[r2SCAN meta-GGA] Mg3Ir2RhGa3 in P-62m, (10-10) surface, 12.6 Å film: density of states within about 0.2 eV of the Fermi energy = 0.359 states/eV per atom
[HISS] MgScZnIn in F-43m, (110) surface, 21.6 Å film (remark: doubtful): density of states within about 0.2 eV of the Fermi energy = 0.319 states/eV per atom
[HSE03] Ba2Ca3Ag2 in C2/m, (110) surface, 12.6 Å film: density of states within about 0.2 eV of the Fermi energy = 0.858 states/eV per atom
[HISS] Ir in P63/mmc: density of states within about 0.2 eV of the Fermi energy = 0.714 states/eV per atom, average Fermi velocity = 7.673 10⁵ m/s
[DFT-LDA] K2TcCl6, (111)-oriented film, about 11 Å thick: density of states within about 0.2 eV of the Fermi energy = 1.282 states/eV per atom
[r2SCAN meta-GGA] Ir3Ni in P-6m2, (11-20) surface, 8.1 Å film: density of states within about 0.2 eV of the Fermi energy = 1.240 states/eV per atom
[DFT (PBEsol)] MoRu3Ni2 in Amm2, (010) surface, 8.0 Å film: density of states within about 0.2 eV of the Fermi energy = 1.282 states/eV per atom
[DFT (PBEsol)] FeCo3Ge in Cmcm, (001) surface, 5.9 Å film: density of states within about 0.2 eV of the Fermi energy = 0.997 states/eV per atom, spin polarization near E_F = -45.61 %, max. atomic spin moment m_s = 2.863 μ_B